{"compound": "monoclinic NbWReS6", "space_group": "Cm", "system": "two-dimensional crystal, 1L nanosheet", "method": "PBE+D3(BJ)", "formation energy [eV per atom]": -0.90}
{"compound": "tetragonal Ag2S", "space_group": "P43212", "system": "(100) face, 4.5 Å thick", "method": "r2SCAN meta-GGA", "ionization potential [eV]": 5.10}